Computed values

## (100) Ag2 Ge1 Te3 surface (Imm2), film thickness 8.9 Å
optB88-vdW results
electron affinity χ: 4.55 eV

## (11-20) Cd1 Hg1 Mg2 Se4 surface (P3m1), film thickness 10.7 Å
HSEsol results
electron affinity χ: 4.10 eV